monoclinic SrClI [C2/m] by r²SCAN+rVV10 -> heat of formation -2.5 eV atom⁻¹
BaMg2AsBi [P3m1] by HSE12 -> calculated Eg 1.3 eV
trigonal MoSn₂S₄Se₂ [P3̄m1] by LDA -> electronic DOS in a window of about ±0.2 eV centered on the Fermi energy 0.293 states/eV per atom
trigonal CrCdO₆I [P3̄1c] by PBEsol+DMFT -> long-time d-shell moment in the paramagnet (maximum over sites) 2.911 Bohr magnetons, maximum instantaneous local moment of a d shell 3.064 Bohr magnetons
trigonal titanium tin platinum telluride TiSn₂Pt₂Te₁₀ [P3m1] by LDA -> electronic DOS in a window of about ±0.4 eV centered on the Fermi energy 0.516 states/eV per atom
tetragonal Tl₂MoBr₅I [I4mm] by AM05 -> magnetic moment per atom 0.2 μB per atom
hexagonal TaSi₂ by PBEsol -> R(589 nm) 50.50 %, refractive index at a wavelength of 589 nm 5.032, Im(ñ) at 589 nm 2.068, refractive index at a wavelength of 193 nm 1.924, Im(ñ) at 193 nm 3.426; vs expt.: refractive index = 3.607
tetragonal ordered Cd₀.₆Zn₀.₄S [I4̄m2] by HSE06 -> calculated Eg 2.4 eV
rhombohedral Hg₂Zn₅S₅Se₂ [R3m] by r²SCAN -> effective mass of electrons 0.13 m₀
monoclinic Sc₃CoRh₂Pt₆ intermetallic [C2/m], -2.4% (001) biaxial strain by r²SCAN -> calculated Eg 0.0 eV
tetragonal SrSb₄O₆Br₂ [I4/mmm], -1.5% (001) biaxial strain by r²SCAN+D3(BJ) -> atomic volume 18 Å3/atom
orthorhombic GeHfO₄ [Amm2] by PBEsol -> density 3.710 g/cm³, a-axis lattice constant 9.336 Å, c 10.09 Å, mean distance between the hafnium site and the 4 closest atoms 1.928 Å